{"compound": "silicon", "observed": "a = 5.43 Å (298 K), density = 2.329 g/cm³ (diamond, 300 K)", "method": "PBEsol", "cell parameter a [Å]": 5.432, "mass per unit volume [g/cc]": 2.327, "mean NN distance [Å]": 2.352, "smallest separation between two non-hydrogen atoms [Å]": 2.352}
{"compound": "(010)-oriented SnSi2 surface", "space_group": "Imm2", "system": "H-passivated thin film, t = 6.1 Å", "method": "PBEsol", "CBM depth below vacuum [eV]": 3.8}